K2BaW2O8 in R-3m, rhombohedral by DFT (PBEsol) -> volume 17.1 Å³ per atom